PBEsol on HSE06 geometries run on HZO (HfZrO4) (space group Pc, No. 7), Al–F defect pair (Al_Hf–F_O), polar orthorhombic phase, Hf and Zr in alternate (001) planes, charge -1, spin 1/2, on the O site with 2 Hf and 1 Zr at a mean 2.11 Å, about C1 symmetry, nucleus: Zr with 6 O at 2.05 to 2.25 Å and 1 F at 2.56 Å, with the most spin (remark: hardly checked against measurements for such a metal; much of the isotropic part may be the PAW potential's error; the isotropic part is numerically unsure by about 3 MHz; the orbital term is left out, and may be large; the isotropic part lacks core polarization) finished: a_iso(⁹¹Zr) = 21.5 MHz